According to r²SCAN, monoclinic TaVCo₂Sn₂ (space group Pm) has a Sn 5s electron count per atom (filled states) of 1.4, a normalized first moment of the occupied Sn 5s projected density of states about the VBM of -7.73 eV, a Sn 5p electron count per atom (filled states) of 3.1 and a normalized first moment of the occupied Sn 5p projected density of states about the VBM of -2.76 eV.
According to r2SCAN+rVV10, monoclinic K₂PbBi₂ (space group C2/m) has a Bi 6s electron count per atom (filled states) of 1.8, a normalized first moment of the occupied Bi 6s projected density of states about the VBM of -10.51 eV, a Bi 6p electron count per atom (filled states) of 3.7 and a normalized first moment of the occupied Bi 6p projected density of states about the VBM of -1.87 eV.